DFT results

ditantalum carbide in P-3m1, gallium diffusion by exchange with a vacancy, on the Ta sublattice, in a pair with one Ta vacancy / r2SCAN / magnetic moment of Ga in the lowest-energy state: 0 μ_B / defect relaxation volume in the ground state: -1.1 Å^3 / d$_{min}$(Ga-Ta) in the lowest-energy configuration: 2.70 angstrom / d$_{min}$(Ga-C) in the lowest-energy configuration: 2.98 angstrom